Tl2CuSnS4 (I-4) was studied in r2SCAN+rVV10, where its conduction-band effective mass equals 3.70 m₀.

Within r2SCAN+rVV10, Ca2LaUS6 (R3) is found to have a conduction-band effective mass of 15.00 m₀.

Within r2SCAN, SrScBS4 (P21/m) is found to have a conduction-band effective mass of 1.10 m₀.

Within r2SCAN, Sr2Bi2O5 (Pnma) is found to have a conduction-band effective mass of 0.56 m₀.

Within r2SCAN, Li5Nb6O18 (P1) is found to have a conduction-band effective mass of 29.00 m₀.

C6H16GaNO (P21) was studied in r2SCAN+rVV10, where its conduction-band effective mass equals 1.50 m₀.

Within r2SCAN+rVV10, C15H10F2N2O5 (Pc) is found to have a conduction-band effective mass of 3.30 m₀.

Within r2SCAN+rVV10, Tl3YPu2Se6 (C2/m) is found to have a conduction-band effective mass of 13.00 m₀.

Sr9Cu2Zn4O14 (C2/m) was studied in r2SCAN, where its conduction-band effective mass equals 0.58 m₀.

Within r2SCAN, Bi3O2(AsO4)2 (P-1) is found to have a conduction-band effective mass of 25.00 m₀.

BaYb2NiO5 (Immm) was studied in r2SCAN+U, where its conduction-band effective mass equals 25.00 m₀.

KScO2 (P63/mmc) was studied in r2SCAN, where its conduction-band effective mass equals 0.91 m₀.

Within r2SCAN, CuF2 (Cmmm) is found to have a conduction-band effective mass of 2.00 m₀.

ZrGeF6 (P2/c) was studied in r2SCAN+rVV10, where its conduction-band effective mass equals 6.70 m₀.

BiIn2IrO8 (Cmmm) was studied in r2SCAN, where its conduction-band effective mass equals 4.70 m₀.

BaAgSeF (P4/nmm) was studied in r2SCAN, where its conduction-band effective mass equals 0.36 m₀.

β-aluminum hydride was studied in r2SCAN, where its conduction-band effective mass equals 0.53 m₀.

Within r2SCAN+rVV10, Rb2LiCuCl4 (Fddd) is found to have a conduction-band effective mass of 0.42 m₀.

BiSbO4 (P21/c) was studied in r2SCAN, where its conduction-band effective mass equals 0.40 m₀.

Within r2SCAN+rVV10, RbSrTmBr6 (P-31c) is found to have a conduction-band effective mass of 4.30 m₀.

Ag4TeO5 (C2/c) was studied in r2SCAN, where its conduction-band effective mass equals 0.56 m₀.

CsInCl2F2 (P4/mmm) was studied in r2SCAN+rVV10, where its conduction-band effective mass equals 0.43 m₀.

Al5P3Se3 (Pmm2) was studied in r2SCAN, where its conduction-band effective mass equals 0.41 m₀.

Within r2SCAN+U, La2CoGaO6 (R-3) is found to have a conduction-band effective mass of 1.10 m₀.